DFT results

1. AbA BcB-stacked Janus bilayer MoSSe (Se-Mo-S/S-Mo-Se), under a normal load of 8 GPa, stacking sequence read from the bottom, uppercase = anion: r2SCAN+rVV10 (remark: not checked against measurements) E_VBM(Γ) − E_vac (top side) -4.454 eV, projected weight of the highest-energy valence band state on layer 1 from the bottom 46 %, projected weight of the highest-energy valence band state on layer 2 from the bottom 55 %, conduction band minimum at K relative to the top vacuum level -4.071 eV, layer-projected weight of the conduction band minimum (CBM) on layer 1 from the bottom 100 %, layer-projected weight of the conduction band minimum (CBM) on layer 2 from the bottom 0.00 %